First-principles data

Calculations on the 151Eu Mössbauer spectrum of EuAl2Ge (Pnma) with DFT-r2SCAN yield a Eu Mössbauer isomer shift with respect to EuF<sub>3</sub> of -10.0 mm/s.